{"formula": "ZnRhF6", "sg": "R-3", "xc": "r²SCAN", "lattice parameter a [angstrom]": 4.979, "unit-cell parameter c [angstrom]": 13.66, "density ρ [g/cc]": 4.795, "mean nearest-neighbor separation [angstrom]": 1.931}
{"formula": "ordered Na0.5Li1.5BF5", "sg": "C2/m", "xc": "mBJ", "calculated smallest direct gap [eV]": 12.32}
{"formula": "TiMoVCrC2", "sg": "P4mm", "xc": "RPA@r²SCAN", "formation enthalpy [eV atom⁻¹]": -0.38}
{"formula": "Li3BrICl", "sg": "Cc", "case": "(100) plane strained biaxially by +0.75%", "xc": "r²SCAN", "wavenumber of the lowest-lying optical phonon at the Brillouin zone centre (negative if imaginary) [1/cm]": 38.20, "mean high-frequency relative permittivity": 2.745, "isotropically averaged refractive index n(λ → ∞)": 1.657}
{"formula": "Zn6S2Se3Te", "sg": "P3m1", "xc": "PBEsol", "bulk modulus K [GPa]": 65}
{"formula": "KNaCdSe2", "sg": "I-4m2", "case": "cell parameters taken from KNaCdTe2", "xc": "PBEsol", "remark": "doubtful", "mean high-frequency relative permittivity": 5.312, "isotropically averaged refractive index n(λ → ∞)": 2.305}
{"formula": "ordered ScSb0.5P0.5", "sg": "P6_3/mmc", "xc": "PET-OMAD-S (machine-learned potential)", "wavenumber of the lowest-lying optical phonon at the Brillouin zone centre (negative if imaginary) [1/cm]": 77.62}
{"formula": "NbAsS", "sg": "Immm", "case": "uniaxial [001] strain of -1.5%", "xc": "PBEsol", "remark": "without LO-TO splitting", "highest optical phonon frequency at Γ [1/cm]": 323}